| compound | space group | case | functional | remark | specific surface energy [J/m²] |
|---|---|---|---|---|---|
| I3Br(1-10) surface | P-1, triclinic | - | r2SCAN+rVV10 | - | 0.11 |
| Nd3Ni6Ga2(111) surface | Im-3m, cubic | no spin | r2SCAN meta-GGA | - | 1.40 |
| NaZn4As3(10-17) surface | R-3m, rhombohedral | - | r2SCAN meta-GGA | - | 0.46 |
| Sc10In3Te3(11-22) surface | P-62m, hexagonal | - | r2SCAN+rVV10 | - | 1.23 |
| NaSmO2 | I41/amd | (105) surface | r2SCAN meta-GGA | - | 0.97 |
| Ba2MnRuO6(01-18) surface | R-3m, rhombohedral | - | r2SCAN meta-GGA | may be polar | 1.11 |
| Y3In | P63/mmc | (10-10) surface | r2SCAN meta-GGA | - | 1.02 |
| LiAsSe2(010) surface | Cc, monoclinic | - | r2SCAN meta-GGA | - | 0.19 |
| Gd3InO | Pm-3m | (100) surface | r2SCAN meta-GGA | - | 1.05 |
| Ti4Ga2AlGe5(116) surface | I-4m2, tetragonal | - | r2SCAN meta-GGA | - | 1.44 |
| stannite Cu2HgSnSe4 | I-42m | (101) surface | r2SCAN+rVV10 | - | 0.51 |
| Sc3Sn(10-11) surface | P63/mmc, hexagonal | - | r2SCAN meta-GGA | - | 1.34 |
| KScO2(10-11) surface | R-3m, rhombohedral | - | r2SCAN+rVV10 | - | 1.05 |
| ZrTiCo4(211) surface | F-43m, cubic | - | r2SCAN meta-GGA | - | 2.48 |
| GdNi5(21-31) surface | P6/mmm, hexagonal | - | r2SCAN meta-GGA | - | 2.11 |
| half-Heusler ZrPdSn(310) surface | - | - | r2SCAN meta-GGA | - | 1.85 |
| SnGe2Si(114) surface | I-42d, tetragonal | - | r2SCAN+rVV10 | may be polar | 1.19 |
| AlWO4(31-1) surface | C2/m, monoclinic | - | r2SCAN+U | - | 1.54 |
| Ca32Ti7SnN32(1-10) surface | P1, triclinic | - | r2SCAN meta-GGA | - | 1.10 |
| RaAu2Bi4(201) surface | P42/mnm, tetragonal | - | r2SCAN+rVV10 | perhaps lowered by a distortion | 0.52 |
| perovskite YGaO3(120) surface | Pnma, orthorhombic | - | r2SCAN+rVV10 | - | 1.80 |
| Bi3AsTe3(10-17) surface | R3m, rhombohedral | - | r2SCAN+rVV10 | may be polar | 0.46 |
| Cu2CdGeTeS3 | Cm | (11-2) surface | r2SCAN+rVV10 | - | 0.60 |
| IrVO5(110) surface | C2/c, monoclinic | - | r2SCAN meta-GGA | - | 0.86 |
| ReO2F3 | Cmce | (101) surface | r2SCAN+rVV10 | - | 0.10 |
| Gd3Ni7B2(10-12) surface | P63/mmc, hexagonal | - | r2SCAN meta-GGA | - | 1.77 |
| Zr2PtAl3(02-21) surface | R-3m, rhombohedral | - | r2SCAN meta-GGA | - | 1.84 |
| SnIBr | Pnma | (102) surface | r2SCAN+rVV10 | - | 0.22 |
| LaAu4Ge2 | Cmmm | (041) surface | r2SCAN meta-GGA | - | 0.74 |
| Hg2Ru2O7 | Fd-3m | (210) surface | r2SCAN meta-GGA | - | 1.11 |
| Ni15RhSi8O32(11-1) surface | P-1, triclinic | another cut | r2SCAN+U | - | 2.03 |
| Ag4Ta7VF48(100) surface | P1, triclinic | - | r2SCAN+D4 | - | 0.09 |